We ran r²SCAN+rVV10 on the reaction Si-CH3 + CH3OH → Si-OCH3 + CH4 of one molecule with one Si-CH3 bond in methylated silica glass (SiCOH) with three Si atoms for every two methyl groups (simulation cell Si27C18O45H54) (at one 1.84 Å bond picked for a low transition state and for a low product, with the attacked Si bonded to 3 O and 1 C, and the leaving C to 3 H and 1 Si at angles of 109°, 112° and 112° to the bond) (remark: this method missed its lab check on reaction energies; the glass is a bond-switching model) and found that its reaction Gibbs energy including by-product desorption to the gas phase at 25 °C and 1 bar of each gas is -1.33 eV, its reaction Gibbs energy including by-product desorption to the gas phase at 400 °C and 1 bar of each gas is -1.22 eV and its reaction Gibbs energy including by-product desorption to the gas phase at 900 °C and 1 bar of each gas is -1.07 eV.

When the reaction Si-O + HF → Si-F + H-O of one molecule with one Si-O bond in vitreous Si2N2O (site selected for a low-energy activated complex, Si–O distance 1.63 Å, first shell of 3 O and 1 N for the attacked Si and 2 Si for the leaving O, Si–O–Si = 122°) is calculated with r²SCAN+rVV10 (remark: this method missed its lab check on reaction energies; a learned potential made the glass; the attacked bond doesn't fully break), the Gibbs energy of reaction ΔrG (25 °C, all partial pressures 1 bar) is -0.23 eV, the Gibbs energy of reaction ΔrG (400 °C, all partial pressures 1 bar) is 0.36 eV and the Gibbs energy of reaction ΔrG (900 °C, all partial pressures 1 bar) is 1.11 eV.

We ran r²SCAN+rVV10 on the reaction Si-N + H2 → Si-H + H-N of one molecule with one Si-N bond in a-SiCN:H (39 at.% H, Si36N22C28H54) (at one 1.77 Å bond picked for a low product, with the attacked Si bonded to 1 H, 1 N and 2 C, and the leaving N to 1 H and 2 Si at angles of 114° and 121° to the bond) (remark: this method missed its lab check on reaction energies; the glass is a bond-switching model) and found that its Gibbs energy of reaction ΔrG (25 °C, all partial pressures 1 bar) is -0.24 eV, its Gibbs energy of reaction ΔrG (400 °C, all partial pressures 1 bar) is 0.23 eV and its Gibbs energy of reaction ΔrG (900 °C, all partial pressures 1 bar) is 0.85 eV.

We ran r²SCAN+rVV10 on the reaction Ti-O + HF → Ti-F + H-O of one molecule with one Ti-O bond in vitreous TiO2 (one site chosen for a low-lying TS, d(Ti–O) = 1.78 Å, ∠Ti–O–Ti = 131°, 5 O on the attacked Ti, 2 Ti on the leaving O) (remark: this method missed its lab check on reaction energies; a learned potential made the glass; other bonds change too; the search is unsure in glasses with a metal; the attacked bond doesn't fully break; the energy may include a settling of the glass) and found that its Gibbs energy of reaction ΔrG (25 °C, all partial pressures 1 bar) is -0.33 eV, its Gibbs energy of reaction ΔrG (400 °C, all partial pressures 1 bar) is 0.24 eV and its Gibbs energy of reaction ΔrG (900 °C, all partial pressures 1 bar) is 0.97 eV.

When the reaction Si-H + HBr → Si-Br + H2 of one molecule with one Si-H bond in hydrogenated amorphous silicon nitride (SiN:H) with 20% H (modelled as Si44N62H26) (at one 1.48 Å bond picked as typical, with the attacked Si bonded to 1 H and 3 N, and the leaving H to 1 Si) is calculated with r²SCAN+rVV10 (remark: this method missed its lab check on reaction energies; the glass is a bond-switching model), the reaction Gibbs energy including by-product desorption to the gas phase at 25 °C and 1 bar of each gas is -0.02 eV, the reaction Gibbs energy including by-product desorption to the gas phase at 400 °C and 1 bar of each gas is 0.09 eV and the reaction Gibbs energy including by-product desorption to the gas phase at 900 °C and 1 bar of each gas is 0.21 eV.

We ran r²SCAN+rVV10 on the reaction Si-C + HCl → Si-Cl + H-C of one molecule with one Si-C bond in amorphous organosilicate dielectric (SiCOH) with a CH2 bridge fraction of 0.25 (model composition Si32C16O48H32) (for one representative 1.85 Å Si–C bond, attacked Si coordinated by 2 O and 2 C, leaving C by 2 H and 2 Si, at 110°, 110° and 111° to the breaking bond) (remark: this method missed its lab check on reaction energies; the glass is a bond-switching model) and found that its Gibbs energy of reaction ΔrG (25 °C, all partial pressures 1 bar) is 0.49 eV, its Gibbs energy of reaction ΔrG (400 °C, all partial pressures 1 bar) is 1.05 eV and its Gibbs energy of reaction ΔrG (900 °C, all partial pressures 1 bar) is 1.77 eV.

We ran r²SCAN+rVV10 on the reaction Si-O + H2O → Si-OH + H-O of one molecule with one Si-O bond in vitreous ZrSiO4 (for one 1.67 Å Si–O bond chosen for a low-energy transition state, attacked Si bonded to 4 O, leaving O bonded to 1 Si and 2 Zr at 98° and 105° to that bond) (remark: this method missed its lab check on reaction energies; a learned potential made the glass; the search is unsure in glasses with a metal) and found that its Gibbs energy of reaction ΔrG (25 °C, all partial pressures 1 bar) is -0.06 eV, its Gibbs energy of reaction ΔrG (400 °C, all partial pressures 1 bar) is 0.56 eV and its Gibbs energy of reaction ΔrG (900 °C, all partial pressures 1 bar) is 1.35 eV.

We ran r²SCAN+rVV10 on the reaction Al-N + H2O → Al-OH + H-N of one molecule with one Al-N bond in vitreous Al3O3N (attack at Al bearing 2 O and 2 N, at one 1.87 Å bond selected for a low-energy TS, leaving N attached to 4 Al with its other bonds at 82°, 110° and 156° to this one) (remark: this method missed its lab check on reaction energies; a learned potential made the glass; other bonds change too; the search is unsure in glasses with a metal) and found that its Gibbs energy of reaction ΔrG (25 °C, all partial pressures 1 bar) is 0.25 eV, its Gibbs energy of reaction ΔrG (400 °C, all partial pressures 1 bar) is 0.90 eV and its Gibbs energy of reaction ΔrG (900 °C, all partial pressures 1 bar) is 1.73 eV.

We ran r²SCAN+rVV10 on the reaction Al-O + NH3 → Al-NH2 + H-O of one molecule with one Al-O bond in vitreous Al2O3 (for one 1.75 Å Al–O bond selected for low product energy, attacked Al coordinated by 4 O, leaving O by 2 Al, Al–O–Al angle 141°) (remark: this method missed its lab check on reaction energies; a learned potential made the glass; other bonds change too; the search is unsure in glasses with a metal; the molecule splits at another bond first; the attacked bond doesn't fully break) and found that its Gibbs energy of reaction ΔrG (25 °C, all partial pressures 1 bar) is 0.38 eV, its Gibbs energy of reaction ΔrG (400 °C, all partial pressures 1 bar) is 1.05 eV and its Gibbs energy of reaction ΔrG (900 °C, all partial pressures 1 bar) is 1.90 eV.

When the reaction Si-H + H2O → Si-OH + H2 of one molecule with one Si-H bond in Si52N56H16 supercell representing Si-rich amorphous SiN:H with 13 at% H (at one 1.48 Å bond picked as typical, with the attacked Si bonded to 1 H, 2 N and 1 Si, and the leaving H to 1 Si) is calculated with r²SCAN+rVV10 (remark: this method missed its lab check on reaction energies; the glass is a bond-switching model), the reaction Gibbs energy including by-product desorption to the gas phase at 25 °C and 1 bar of each gas is -1.00 eV, the reaction Gibbs energy including by-product desorption to the gas phase at 400 °C and 1 bar of each gas is -0.86 eV and the reaction Gibbs energy including by-product desorption to the gas phase at 900 °C and 1 bar of each gas is -0.72 eV.

When the reaction Si-O + HF → Si-F + H-O of one molecule with one Si-O bond in fluorosilicate glass (SiOF) with 7% F (modelled as Si36F8O68) (at one 1.62 Å bond picked as typical, with the attacked Si bonded to 4 O, and the leaving O to 2 Si at an angle of 142° to the bond) is calculated with r²SCAN+rVV10 (remark: this method missed its lab check on reaction energies; the glass is a bond-switching model), the Gibbs energy of reaction ΔrG (25 °C, all partial pressures 1 bar) is 0.53 eV, the Gibbs energy of reaction ΔrG (400 °C, all partial pressures 1 bar) is 1.08 eV and the Gibbs energy of reaction ΔrG (900 °C, all partial pressures 1 bar) is 1.78 eV.

When the reaction Si-N + HF → Si-F + H-N of one molecule with one Si-N bond in a-SiCN:H (21 at.% H, Si46N32C26H28) (for a single 1.79 Å bond selected for a low-lying final state, target Si attached to 1 H and 3 N, leaving N 3-fold coordinated by Si at 89° and 120° to the bond) is calculated with r²SCAN+rVV10 (remark: this method missed its lab check on reaction energies; the glass is a bond-switching model; this glass's gap and easiest reactions may be those of defects), the Gibbs energy of reaction ΔrG (25 °C, all partial pressures 1 bar) is -1.66 eV, the Gibbs energy of reaction ΔrG (400 °C, all partial pressures 1 bar) is -1.07 eV and the Gibbs energy of reaction ΔrG (900 °C, all partial pressures 1 bar) is -0.32 eV.